Crystal & Space group & Case & Theory & Remark & IP [eV] \\
\hline
mercury tin sulfide (HgSnS) & P3m1, #156 & (11-20)-oriented surface, 5.9 Å thin film & HSE12 & - & 5.13 \\
CsAgCdTe2 & I-4m2 & (100) surface, 6.8 Å film & N12-SX & - & 3.79 \\
vanadium(IV) selenide & R3m, #160 & 2D slab, layer number N = 1 & HSE06+D3 & - & 6.17 \\
antifluorite rubidium(I) oxide & Fm-3m, #225 & (110)-oriented surface, 4.7 Å thin film & DFT-r2SCAN & - & 1.99 \\
NaSnF2Br & P21/m & (010) surface, 6.1 Å film & DFT-PBEsol & - & 5.58 \\
BaCuAs & I41md & (110) surface, 4.7 Å film & DFT-PBEsol & - & 2.81 \\
ZrS2I2 & C2/m, #12 & 2D slab, 2 monolayers & HISS+SOC & - & 6.87 \\
Nb3TeI7 & P3m1, #156 & 2D slab, layer number N = 1 & TM & doubtful & 4.78 \\
barium cobaltate & Cmcm, #63 & (010)-oriented surface, 9.6 Å thin film & DFT-r2SCAN & - & 3.81 \\
calcium tin telluride (CaSn2Te3) & P-3m1, #164 & (10-10)-oriented surface, 7.7 Å thin film & TASK & - & 4.80 \\
CuGa2AsSe2 & Cmc2_1, #36 & (100)-oriented surface, 11.9 Å thin film & r²SCAN+D3(BJ)-ATM & - & 4.70 \\
AgBO2 & C2/c & (100) surface, 8.7 Å film & DFT-HSE06 & - & 7.16 \\